Relaxed structures from a DFT study of a Si vacancy near the interface of SiO2 on relaxed Si0.5Ge0.5(001)

They can include metastable forms and reference structures, such as a clean host or a free molecule. Learned potentials proposed many of the starting structures, and made any amorphous part.

A periodic cell (Ge47H4O72Si88, charge -2), relaxed in HSE06:
211
Lattice="11.1006 0 0 0 11.1006 0 0.0499 0.6202 30.3851" pbc="T T T"
H 2.768 8.25 -0.002
O 10.481 5.488 0.147
O 11.003 0.328 0.359
O 5.434 9.163 0.445
O 3.582 10.929 0.473
Ge 6.696 1.129 0.572
Ge 1.732 7.276 0.561
Si 1.006 1.445 0.827
Si 4.745 4.774 0.762
Si 6.658 6.286 0.804
Si 9.982 10.247 0.862
Si 9.559 4.418 0.953
Si 5.902 8.289 1.767
Si 2.76 0.301 1.854
Ge 5.673 2.907 1.955
Si 2.903 5.697 1.96
Ge 0.156 8.54 1.988
Si 8.29 0.13 2.104
Ge 11.023 3.002 2.152
Si 8.244 5.628 2.367
Ge 4.176 1.562 3.331
Ge 4.278 7.179 3.275
Si 1.588 9.882 3.349
Si 1.506 4.321 3.389
Ge 9.781 7.146 3.407
Si 7.058 9.706 3.368
Ge 9.66 1.533 3.525
Si 6.984 4.14 3.586
Ge 5.597 11.159 4.676
Si 2.83 2.911 4.801
Ge 0.08 5.685 4.769
Ge 5.562 5.662 4.766
Si 2.907 8.519 4.755
Ge 0.098 11.183 4.781
Si 8.469 8.506 4.857
Si 8.377 2.897 4.966
Ge 7.058 7.047 6.139
Ge 1.483 7.115 6.137
Ge 1.512 1.441 6.245
Ge 7.001 1.428 6.201
Si 4.159 4.316 6.165
Si 9.786 4.308 6.208
Si 4.233 9.876 6.152
Si 9.87 9.822 6.276
Ge 5.599 2.952 7.519
Si 2.81 5.689 7.521
Ge 5.618 8.481 7.503
Ge 0.095 2.923 7.574
Si 8.405 5.678 7.557
Si 8.421 11.168 7.579
Si 2.869 11.06 7.688
Ge 0.305 8.564 7.75
Ge 4.175 1.564 8.908
Si 1.441 4.359 8.934
Si 6.98 4.354 8.904
Ge 9.762 7.12 8.909
Ge 3.906 7.361 8.863
Si 6.989 9.866 8.921
Ge 9.825 1.45 8.962
Si 2.164 9.418 9.464
Ge 5.432 5.814 10.212
Si 2.797 2.987 10.284
Si 8.385 2.951 10.281
Ge 0.036 5.714 10.347
Si 8.346 8.523 10.277
Ge 0.262 11.043 10.337
Ge 5.576 11.258 10.31
Ge 1.548 7.309 11.447
Si 3.9 9.925 11.406
Si 4.106 4.401 11.644
Ge 6.901 7.15 11.633
Si 9.698 9.884 11.65
Ge 1.421 1.624 11.711
Ge 6.998 1.605 11.682
Si 9.673 4.345 11.67
Ge 11.07 8.442 12.948
Ge 5.359 8.572 12.912
Ge 5.57 3.093 13.021
Si 2.681 5.734 12.983
Si 8.259 5.704 12.997
Si 2.833 11.296 13.005
Si 8.347 11.255 13.031
Ge 11.088 3.044 13.101
Si 1.354 9.903 14.222
Si 6.924 9.861 14.308
Ge 4.233 1.619 14.399
Ge 9.674 1.593 14.449
Ge 9.663 7.032 14.381
Ge 4.01 7.122 14.401
Si 1.425 4.376 14.513
Si 6.905 4.474 14.484
Si 2.572 8.549 15.696
Si 8.305 8.498 15.698
Ge 0.058 11.237 15.735
Si 8.285 3.05 15.774
Ge 5.688 11.266 15.77
Si 2.779 2.903 15.854
Ge 11.107 5.767 15.925
Ge 5.47 5.88 15.909
Ge 3.711 10.283 16.823
Si 1.979 0.876 16.94
Si 10.129 9.437 16.893
Si 7.103 1.578 17.13
Si 0.77 7.784 17.06
Si 4.184 4.283 17.193
Si 6.916 7.347 17.224
Ge 9.79 4.174 17.284
H 10.764 3.105 17.802
O 8.307 0.975 18.114
O 7.63 6.252 18.192
O 6.339 8.47 18.303
H 3.91 9.917 18.292
Si 5.451 2.657 18.353
O 3.272 5.069 18.368
O 9.738 9.872 18.451
O 1.793 0.778 18.613
O 0.984 7.674 18.724
O 4.291 1.576 18.788
Si 8.769 5.468 19.017
Si 8.871 11.014 19.182
Si 2.864 1.562 19.533
O 0.86 5.194 19.498
Si 2.342 4.59 19.597
O 9.8 6.582 19.622
O 2.207 3.013 19.664
O 6.088 3.139 19.773
Si 0.298 6.681 19.794
Si 6.52 9.1 19.774
O 7.566 10.322 19.855
O 9.814 0.644 20.31
O 8.054 4.775 20.314
O 5.082 9.631 20.334
Si 6.629 4.213 20.82
O 5.522 5.384 20.939
O 7.025 7.976 20.85
O 3.15 1.018 21.02
O 2.932 5.031 21.031
O 3.863 7.436 21.103
O 0.655 7.093 21.32
Si 4.146 5.916 21.566
Si 4.296 8.92 21.56
Si 10.404 11.391 21.777
O 3.003 9.743 22.041
O 9.97 9.862 22.026
O 0.903 11.446 22.034
O 6.812 3.457 22.232
Si 2.501 11.278 22.218
Si 6.812 7.978 22.452
O 5.395 8.725 22.76
O 9.724 1.237 22.889
Si 0.497 6.838 22.898
O 6.84 6.476 23.024
O 4.144 5.808 23.18
O 7.974 8.742 23.225
O 10.99 5.389 23.272
Si 9.527 9.072 23.345
O 10.525 7.847 23.527
O 3.04 0.662 23.669
O 1.897 7.03 23.676
Si 6.493 3.049 23.753
O 5.12 2.226 23.888
Si 9.226 1.933 24.25
O 7.622 2.026 24.272
O 9.818 3.406 24.286
Si 3.169 6.322 24.365
Si 10.084 4.951 24.539
Si 7.115 5.904 24.513
O 6.47 4.42 24.63
Si 4.016 1.406 24.73
O 8.709 5.782 24.678
O 9.608 9.925 24.675
O 2.758 5.055 25.259
O 3.921 7.395 25.303
O 3.134 2.488 25.525
O 9.704 1.181 25.599
O 6.499 6.959 25.583
O 4.688 11.519 25.84
O 10.876 5.144 25.923
Si 10.128 10.759 25.909
O 0.637 10.634 26.03
Si 3.179 3.897 26.292
Si 5.172 7.564 26.319
O 5.247 9.124 26.748
O 4.612 4.18 26.973
Si 4.503 10.523 27.127
O 9.474 10.167 27.262
O 2.909 10.3 27.298
Si 1.433 10.904 27.419
O 2.16 3.844 27.512
Si 10.624 5.048 27.511
O 1.358 1.381 27.681
O 4.969 6.685 27.657
O 9.124 5.546 27.86
O 10.817 3.515 28.043
Si 5.176 5.147 28.139
O 0.602 6.035 28.211
Si 1.18 2.85 28.297
O 6.725 4.715 28.277
Si 10.182 9.66 28.63
O 0.637 10.146 28.599
O 5.03 11.104 28.558
O 10.251 8.07 28.803
Si 7.997 5.385 29.009
Si 0.215 7.011 29.454
O 4.441 4.994 29.565
H 7.468 2.252 29.709
O 7.465 6.775 29.683
O 1.579 2.809 29.846
O 9.367 10.301 29.853
O 8.606 4.418 30.171
Si 5.096 11.23 30.213

A periodic cell (Ge47H4O72Si88, charge -4), relaxed in HSE06:
211
Lattice="11.1006 0 0 0 11.1006 0 0.0499 0.6202 30.3851" pbc="T T T"
O 10.396 5.545 0.124
O 10.97 0.368 0.334
O 5.381 9.18 0.416
O 3.535 10.967 0.464
Ge 6.646 1.172 0.574
Ge 1.689 7.332 0.563
Si 0.968 1.479 0.84
Si 4.708 4.793 0.767
Si 6.614 6.31 0.8
Si 9.946 10.294 0.865
Si 9.517 4.448 0.958
Si 5.852 8.312 1.752
Si 2.724 0.339 1.866
Si 2.868 5.747 1.937
Ge 5.62 2.932 1.983
Ge 0.109 8.586 2
Si 8.244 0.17 2.094
Ge 10.98 3.044 2.155
Si 8.188 5.641 2.375
Ge 4.264 7.185 3.282
Si 6.982 9.741 3.331
Ge 4.128 1.586 3.369
Si 1.472 4.388 3.357
Ge 9.732 7.171 3.405
Si 1.557 9.922 3.354
Ge 9.593 1.578 3.528
Si 6.936 4.158 3.62
Si 2.902 8.566 4.747
Ge 5.567 11.177 4.713
Ge 0.074 0.162 4.76
Si 2.789 3.022 4.776
Ge 5.486 5.635 4.826
Ge 0.042 5.72 4.774
Si 8.373 8.527 4.81
Si 8.289 2.888 5.016
Ge 6.998 7.061 6.142
Ge 1.483 7.158 6.122
Ge 1.504 1.555 6.182
Si 9.721 4.345 6.199
Si 4.149 9.933 6.19
Si 9.749 9.898 6.161
Ge 6.834 1.51 6.309
Si 4.154 4.253 6.276
Ge 0.074 2.997 7.536
Si 2.771 5.695 7.518
Ge 5.61 8.549 7.498
Si 8.342 11.209 7.532
Si 8.311 5.649 7.569
Ge 0.085 8.571 7.551
Ge 3.129 0.446 7.76
Ge 5.136 2.6 7.921
Si 6.891 4.21 8.827
Ge 9.722 1.557 8.888
Ge 4.167 7.12 8.871
Ge 9.703 7.112 8.88
Si 1.548 9.972 8.86
Si 1.482 4.331 8.961
Si 6.972 9.91 8.95
Ge 5.408 0.364 9.985
Si 3.02 2.891 10.029
Ge 5.575 5.666 10.24
Si 8.338 2.972 10.253
Ge 11.11 5.686 10.266
Si 8.344 8.533 10.254
Si 2.836 8.562 10.268
Ge 0.094 11.272 10.279
Si 4.269 9.964 11.55
Ge 6.962 1.518 11.589
Ge 1.572 1.684 11.569
Si 4.096 4.32 11.582
Si 9.705 4.309 11.649
Ge 1.467 7.092 11.627
Ge 6.97 7.114 11.635
Si 9.712 9.905 11.603
Ge 11.1 8.509 12.949
Si 2.882 11.282 12.94
Ge 0.081 3.003 13.042
Ge 5.611 3.061 12.958
Si 2.804 5.655 13.043
Si 8.327 5.679 12.996
Ge 5.546 8.55 13.023
Si 8.373 11.265 13.004
Si 1.43 9.918 14.216
Ge 4.276 1.608 14.359
Ge 9.728 1.593 14.406
Ge 9.724 7.033 14.367
Ge 4.088 7.124 14.424
Si 7.049 9.862 14.37
Si 1.468 4.337 14.515
Si 6.936 4.444 14.452
Si 8.327 3.037 15.747
Si 2.636 8.547 15.694
Si 8.402 8.488 15.742
Ge 0.11 11.245 15.721
Si 2.838 2.884 15.85
Ge 5.731 11.266 15.764
Ge 0.074 5.771 15.916
Ge 5.532 5.856 15.912
Ge 3.765 10.281 16.829
Si 2.032 0.87 16.934
Si 10.218 9.439 16.909
Si 7.145 1.581 17.117
Si 0.843 7.78 17.06
Si 4.236 4.272 17.19
Si 6.972 7.327 17.228
Ge 9.825 4.178 17.256
H 10.803 3.122 17.801
O 8.343 0.973 18.117
O 7.651 6.242 18.239
O 6.391 8.464 18.308
H 3.937 9.903 18.301
Si 5.501 2.655 18.351
O 3.313 5.061 18.368
O 9.825 9.891 18.471
O 1.84 0.777 18.619
O 1.05 7.663 18.735
O 4.348 1.572 18.813
Si 8.816 5.453 19.014
Si 8.926 11.02 19.175
Si 2.911 1.561 19.529
O 0.903 5.187 19.526
Si 2.388 4.587 19.595
O 9.844 6.575 19.62
O 2.255 3.011 19.683
O 6.136 3.14 19.78
Si 0.341 6.679 19.791
Si 6.576 9.098 19.77
O 7.632 10.31 19.861
O 9.851 0.671 20.312
O 8.114 4.765 20.333
O 5.141 9.638 20.341
Si 6.678 4.216 20.818
O 5.573 5.393 20.94
O 7.067 7.977 20.861
O 3.185 1.021 21.026
O 2.982 5.037 21.03
O 3.917 7.443 21.114
O 0.673 7.113 21.322
Si 4.195 5.918 21.566
Si 4.347 8.931 21.561
Si 10.437 11.416 21.775
O 3.05 9.748 22.043
O 9.967 9.899 22.034
O 0.937 11.433 22.038
O 6.835 3.47 22.242
Si 2.537 11.28 22.217
Si 6.847 7.977 22.458
O 5.44 8.744 22.768
O 9.784 1.287 22.883
Si 0.528 6.873 22.9
O 6.846 6.478 23.037
O 4.18 5.803 23.183
O 8.019 8.712 23.241
O 10.998 5.439 23.288
Si 9.556 9.103 23.357
O 10.599 7.918 23.55
O 3.07 0.671 23.667
O 1.94 7.043 23.656
Si 6.52 3.06 23.76
O 5.14 2.25 23.905
Si 9.251 1.969 24.238
O 7.644 2.015 24.255
O 9.787 3.463 24.265
Si 3.196 6.325 24.358
Si 7.132 5.925 24.531
O 6.522 4.425 24.648
Si 10.091 4.996 24.552
Si 4.031 1.422 24.737
O 8.729 5.848 24.691
O 9.595 9.985 24.67
O 2.758 5.063 25.244
O 3.938 7.403 25.296
O 3.133 2.503 25.516
O 9.744 1.236 25.589
O 6.505 6.976 25.594
O 4.7 11.535 25.843
O 10.88 5.157 25.935
Si 10.136 10.806 25.909
O 0.642 10.657 26.019
Si 3.172 3.91 26.291
Si 5.174 7.579 26.331
O 5.242 9.141 26.749
O 4.605 4.2 26.959
Si 4.499 10.543 27.137
O 9.47 10.227 27.255
O 2.902 10.313 27.272
Si 1.433 10.928 27.416
O 2.146 3.862 27.502
Si 10.61 5.064 27.528
O 1.364 1.406 27.663
O 4.955 6.696 27.657
O 9.104 5.554 27.847
O 10.807 3.525 28.035
Si 5.167 5.155 28.145
O 6.717 4.729 28.249
O 0.581 6.05 28.228
Si 1.172 2.868 28.304
Si 10.17 9.696 28.627
O 0.628 10.179 28.588
O 5.004 11.138 28.555
O 10.238 8.103 28.746
Si 7.978 5.399 29.01
Si 0.18 7.05 29.46
O 4.426 4.99 29.555
H 7.389 2.275 29.683
O 7.432 6.785 29.668
O 1.566 2.829 29.846
O 9.351 10.328 29.843
O 8.584 4.428 30.158
Si 5.057 11.266 30.229
H 2.743 8.932 30.338

A periodic cell (Ge47H4O72Si88, charge -4), relaxed in HSE06:
211
Lattice="11.1006 0 0 0 11.1006 0 0.0499 0.6202 30.3851" pbc="T T T"
O 10.393 5.515 0.092
O 10.943 0.362 0.329
O 5.359 9.166 0.401
O 3.508 10.944 0.464
Ge 6.627 1.161 0.568
Ge 1.67 7.321 0.565
Si 0.951 1.461 0.842
Si 4.705 4.803 0.759
Si 6.621 6.313 0.793
Si 9.929 10.279 0.864
Si 9.513 4.443 0.957
Si 5.856 8.311 1.737
Si 2.688 0.298 1.869
Si 2.862 5.738 1.937
Ge 5.615 2.935 1.969
Ge 0.087 8.57 2.007
Si 8.229 0.167 2.09
Ge 10.982 3.041 2.153
Si 8.206 5.666 2.369
Ge 4.107 1.577 3.325
Ge 4.254 7.201 3.26
Si 6.989 9.724 3.332
Si 1.448 4.406 3.372
Si 1.539 9.883 3.379
Ge 9.62 1.544 3.517
Ge 9.727 7.181 3.459
Si 6.951 4.164 3.587
Si 2.767 2.983 4.742
Ge 5.529 11.163 4.665
Ge 5.525 5.682 4.772
Ge 0.112 5.796 4.842
Si 2.82 8.454 4.767
Ge 11.075 11.123 4.807
Si 8.409 8.602 4.863
Si 8.346 2.924 4.963
Ge 1.421 1.521 6.109
Ge 7.03 7.08 6.132
Si 4.128 9.872 6.118
Ge 6.93 1.455 6.172
Si 4.098 4.339 6.158
Si 9.738 4.386 6.187
Ge 1.301 7.368 6.366
Si 9.866 9.674 6.398
Ge 0.032 2.96 7.521
Ge 5.542 2.958 7.512
Si 2.719 5.722 7.465
Ge 5.57 8.516 7.487
Si 2.708 11.146 7.524
Si 8.36 11.157 7.477
Si 8.434 5.779 7.595
Ge 9.995 7.442 8.575
Ge 1.103 9.527 8.559
Ge 4.087 1.511 8.852
Ge 9.687 1.514 8.879
Si 1.423 4.347 8.901
Si 7.018 4.342 8.85
Ge 4.127 7.089 8.865
Si 6.988 9.864 8.893
Si 8.357 2.966 10.238
Ge 5.569 5.679 10.228
Ge 11.024 5.743 10.155
Si 2.733 8.534 10.18
Si 8.392 8.476 10.162
Ge 0.058 11.163 10.194
Ge 5.549 11.23 10.248
Si 2.777 2.962 10.251
Ge 1.41 1.552 11.633
Ge 6.993 1.565 11.637
Si 4.139 4.33 11.62
Si 9.714 4.33 11.617
Ge 1.43 7.044 11.579
Ge 6.994 7.12 11.596
Si 4.129 9.839 11.595
Si 9.658 9.881 11.571
Ge 11.065 8.477 12.904
Ge 5.59 3.036 13.011
Si 2.755 5.636 13.033
Si 8.315 5.666 12.976
Ge 5.539 8.499 13.019
Si 2.825 11.238 12.976
Si 8.355 11.221 13.012
Ge 0.027 3.005 13.053
Si 1.373 9.863 14.223
Ge 4.239 1.566 14.375
Ge 9.697 1.571 14.41
Ge 9.706 7.015 14.357
Ge 4.063 7.088 14.413
Si 7.014 9.832 14.377
Si 1.441 4.311 14.52
Si 6.935 4.439 14.457
Si 2.601 8.506 15.691
Si 8.38 8.459 15.739
Ge 0.071 11.209 15.725
Si 8.307 3.016 15.754
Ge 5.701 11.229 15.775
Si 2.804 2.855 15.853
Ge 0.047 5.751 15.915
Ge 5.508 5.834 15.913
Ge 3.727 10.245 16.825
Si 1.996 0.838 16.934
Si 10.187 9.406 16.919
Si 7.12 1.555 17.118
Si 0.812 7.754 17.069
Si 4.207 4.248 17.187
Si 6.951 7.306 17.228
Ge 9.807 4.157 17.26
H 10.781 3.097 17.803
O 8.321 0.945 18.112
O 7.63 6.218 18.235
Si 5.475 2.632 18.349
O 6.369 8.442 18.306
H 3.901 9.866 18.297
O 3.286 5.039 18.363
O 9.793 9.86 18.478
O 1.812 0.752 18.618
O 1.026 7.641 18.742
O 4.321 1.547 18.803
Si 8.794 5.431 19.016
Si 8.899 10.996 19.178
Si 2.886 1.536 19.526
O 0.88 5.166 19.531
Si 2.365 4.565 19.596
O 9.821 6.553 19.623
O 2.231 2.989 19.675
O 6.106 3.12 19.777
Si 0.317 6.657 19.799
Si 6.55 9.076 19.77
O 7.6 10.293 19.861
O 9.828 0.649 20.309
O 8.089 4.739 20.328
O 5.113 9.612 20.336
Si 6.652 4.194 20.817
O 5.55 5.374 20.937
O 7.047 7.956 20.858
O 3.164 0.998 21.02
O 2.964 5.011 21.028
O 3.891 7.421 21.116
O 0.652 7.095 21.326
Si 4.173 5.897 21.569
Si 4.324 8.908 21.563
Si 10.416 11.394 21.773
O 3.03 9.729 22.046
O 9.95 9.876 22.029
O 0.917 11.415 22.032
O 6.812 3.447 22.238
Si 2.516 11.262 22.217
Si 6.83 7.956 22.457
O 5.422 8.721 22.764
O 9.759 1.264 22.877
Si 0.51 6.857 22.907
O 6.832 6.456 23.033
O 4.16 5.781 23.184
O 8.001 8.694 23.237
O 10.981 5.421 23.289
Si 9.538 9.087 23.358
O 10.582 7.902 23.555
O 3.047 0.66 23.664
O 1.925 7.027 23.655
Si 6.501 3.04 23.759
O 5.116 2.237 23.9
O 7.619 1.989 24.25
Si 9.228 1.95 24.233
O 9.753 3.448 24.241
Si 3.181 6.31 24.361
Si 7.118 5.908 24.53
O 6.512 4.407 24.644
Si 10.071 4.974 24.55
Si 4.009 1.41 24.736
O 8.716 5.836 24.692
O 9.574 9.976 24.665
O 2.742 5.052 25.251
O 3.925 7.392 25.29
O 3.115 2.493 25.513
O 9.728 1.226 25.584
O 6.489 6.964 25.586
O 4.679 11.521 25.837
O 10.865 5.116 25.93
Si 10.118 10.793 25.907
O 0.624 10.644 26.013
Si 3.161 3.898 26.296
Si 5.16 7.568 26.328
O 5.228 9.13 26.744
O 4.598 4.186 26.954
Si 4.48 10.53 27.134
O 9.453 10.215 27.252
O 2.883 10.293 27.262
Si 1.417 10.914 27.411
O 2.142 3.847 27.511
Si 10.604 5.045 27.528
O 4.944 6.682 27.65
O 1.355 1.393 27.653
O 9.097 5.532 27.845
O 10.804 3.511 28.046
Si 5.161 5.141 28.141
O 6.712 4.717 28.243
O 0.577 6.047 28.204
Si 1.168 2.85 28.31
O 4.979 11.132 28.55
Si 10.154 9.683 28.625
O 0.61 10.172 28.583
O 10.229 8.09 28.735
Si 7.971 5.385 29.01
Si 0.177 7.038 29.446
O 4.422 4.979 29.552
H 7.355 2.266 29.67
O 7.429 6.777 29.656
O 1.567 2.8 29.848
O 9.334 10.312 29.84
O 8.565 4.418 30.168
Si 5.031 11.254 30.227
H 2.729 8.914 30.335

A periodic cell (Ge47H4O72Si88, charge -1, net moment 1 μB), relaxed in HSE06:
211
Lattice="11.1006 0 0 0 11.1006 0 0.0499 0.6202 30.3851" pbc="T T T"
H 2.749 8.302 0.011
O 10.48 5.521 0.164
O 10.99 0.351 0.383
O 5.445 9.185 0.469
O 3.583 10.936 0.477
Ge 6.69 1.146 0.569
Ge 1.721 7.306 0.55
Si 1.005 1.463 0.823
Si 4.743 4.791 0.763
Si 6.662 6.298 0.811
Si 9.97 10.263 0.866
Si 9.562 4.441 0.955
Si 2.757 0.312 1.849
Si 5.91 8.304 1.78
Si 2.902 5.737 1.949
Ge 5.67 2.922 1.958
Ge 0.143 8.556 1.992
Si 8.278 0.149 2.106
Ge 11.032 3.03 2.152
Si 8.247 5.643 2.379
Ge 4.174 1.569 3.33
Ge 4.277 7.203 3.281
Si 1.581 9.896 3.345
Si 1.508 4.374 3.376
Ge 9.772 7.169 3.427
Si 7.062 9.726 3.387
Ge 9.653 1.56 3.511
Si 6.977 4.16 3.591
Ge 5.586 11.163 4.691
Ge 0.092 0.106 4.76
Si 2.839 2.966 4.762
Ge 0.088 5.724 4.788
Ge 5.561 5.69 4.772
Si 2.902 8.543 4.757
Si 8.459 8.522 4.889
Si 8.376 2.918 4.963
Ge 6.998 1.44 6.188
Ge 1.48 1.536 6.164
Si 4.166 4.335 6.162
Si 9.776 4.346 6.198
Ge 1.522 7.135 6.173
Ge 7.02 7.078 6.183
Si 4.21 9.882 6.178
Si 9.874 9.86 6.279
Ge 5.624 2.979 7.504
Ge 0.072 2.954 7.553
Si 2.809 5.664 7.552
Si 8.415 5.708 7.564
Ge 5.547 8.481 7.588
Si 2.873 11.24 7.582
Si 8.398 11.176 7.575
Ge 0.282 8.561 7.754
Ge 9.765 1.511 8.921
Ge 4.203 1.615 8.909
Si 1.431 4.336 8.939
Si 7.037 4.324 8.903
Si 6.983 9.864 8.93
Ge 3.999 7.146 9.013
Ge 9.778 7.118 8.955
Si 1.852 9.89 9.272
Si 8.383 2.939 10.294
Si 2.806 2.992 10.294
Ge 5.539 5.68 10.256
Si 8.34 8.518 10.286
Ge 5.565 11.255 10.296
Ge 0.048 5.682 10.367
Ge 0.12 11.221 10.361
Si 3.844 9.919 11.316
Ge 1.674 7.18 11.421
Ge 6.917 7.125 11.644
Ge 7.01 1.568 11.69
Ge 1.424 1.661 11.739
Si 4.149 4.339 11.682
Si 9.67 4.327 11.684
Si 9.714 9.853 11.65
Ge 0.057 8.412 12.881
Ge 5.315 8.535 12.865
Ge 5.602 3.038 13.05
Si 2.708 5.646 13.021
Si 8.276 5.691 13.014
Si 8.359 11.214 13.037
Si 2.816 11.268 12.974
Ge 11.079 3.041 13.132
Si 1.372 9.875 14.212
Ge 9.721 7.015 14.348
Si 6.91 9.823 14.283
Ge 4.246 1.563 14.392
Ge 4.01 7.086 14.399
Ge 9.676 1.563 14.458
Si 1.436 4.329 14.55
Si 6.923 4.452 14.496
Si 2.578 8.519 15.69
Si 8.322 8.464 15.659
Ge 0.07 11.204 15.726
Si 8.296 3.025 15.786
Ge 5.693 11.218 15.772
Si 2.795 2.848 15.857
Ge 11.123 5.744 15.933
Ge 5.481 5.859 15.908
Ge 3.724 10.236 16.83
Si 1.994 0.831 16.947
Si 10.127 9.412 16.879
Si 7.107 1.548 17.129
Si 0.774 7.762 17.059
Si 4.196 4.253 17.186
Si 6.941 7.319 17.211
Ge 9.805 4.148 17.292
H 10.795 3.082 17.787
O 8.315 0.945 18.099
O 7.652 6.215 18.166
O 3.268 5.042 18.339
O 6.381 8.451 18.284
H 3.92 9.855 18.294
Si 5.459 2.63 18.359
O 9.739 9.847 18.432
O 1.803 0.74 18.614
O 0.991 7.665 18.718
O 4.292 1.556 18.782
Si 8.782 5.448 19.02
Si 8.883 10.991 19.178
Si 2.865 1.544 19.532
O 0.867 5.186 19.485
O 2.197 2.993 19.629
Si 2.345 4.57 19.58
O 9.808 6.57 19.609
O 6.105 3.116 19.769
Si 0.306 6.671 19.792
Si 6.54 9.073 19.766
O 7.578 10.301 19.851
O 9.831 0.624 20.294
O 8.062 4.757 20.309
O 5.094 9.597 20.308
Si 6.635 4.197 20.819
O 7.042 7.949 20.84
O 5.529 5.37 20.92
O 3.155 1.021 21.023
O 2.947 5.003 21.008
O 3.864 7.417 21.093
O 0.659 7.085 21.315
Si 4.306 8.901 21.545
Si 4.152 5.897 21.555
Si 10.413 11.385 21.772
O 3.021 9.736 22.023
O 9.957 9.866 22.031
O 0.914 11.423 22.025
O 6.811 3.448 22.232
Si 2.511 11.266 22.217
Si 6.821 7.955 22.444
O 5.407 8.709 22.741
O 9.746 1.253 22.871
Si 0.507 6.839 22.898
O 6.835 6.453 23.019
O 4.148 5.784 23.168
O 7.984 8.709 23.222
O 10.992 5.394 23.273
Si 9.53 9.067 23.349
O 10.552 7.862 23.529
O 3.047 0.648 23.668
O 1.913 7.021 23.662
Si 6.501 3.037 23.756
O 5.125 2.218 23.894
Si 9.237 1.935 24.236
O 7.632 2.007 24.258
O 9.808 3.416 24.282
Si 3.181 6.311 24.354
Si 10.084 4.957 24.538
Si 7.119 5.896 24.513
O 6.487 4.406 24.636
Si 4.018 1.397 24.731
O 8.714 5.796 24.678
O 9.591 9.92 24.682
O 2.771 5.05 25.257
O 3.932 7.39 25.286
O 3.134 2.48 25.527
O 9.726 1.186 25.582
O 6.502 6.951 25.583
O 4.686 11.512 25.845
O 10.874 5.146 25.926
Si 10.127 10.762 25.905
O 0.635 10.619 26.035
Si 3.181 3.89 26.29
Si 5.173 7.559 26.311
O 5.241 9.117 26.753
O 4.609 4.165 26.988
Si 4.5 10.517 27.128
O 9.467 10.193 27.267
O 2.906 10.303 27.313
Si 1.429 10.904 27.421
O 2.15 3.848 27.504
Si 10.62 5.054 27.511
O 1.346 1.383 27.678
O 4.962 6.68 27.651
O 9.121 5.558 27.867
O 10.81 3.525 28.052
Si 5.17 5.147 28.141
O 0.594 6.043 28.219
Si 1.172 2.854 28.289
O 6.72 4.721 28.295
Si 10.173 9.679 28.63
O 0.63 10.16 28.611
O 5.032 11.096 28.563
O 10.238 8.088 28.804
Si 7.994 5.397 29.013
Si 0.203 7.03 29.449
O 4.438 5.008 29.573
H 7.478 2.275 29.721
O 7.465 6.788 29.693
O 1.577 2.813 29.841
O 9.36 10.315 29.861
O 8.607 4.438 30.182
Si 5.096 11.239 30.21
